First-principles data

| compound | symmetry | case | method | result |
|---|---|---|---|---|
| TaNbRh6Co6Al2 | Imm2 | - | HSE06 | calculated bandgap 0.00 eV |
| ZrNbGa | P4/nmm, No. 129 | neutral Nb vacancy, 24 atoms per supercell | r2SCAN | density of states within about 0.4 eV of the Fermi energy 0.780 states/eV per atom |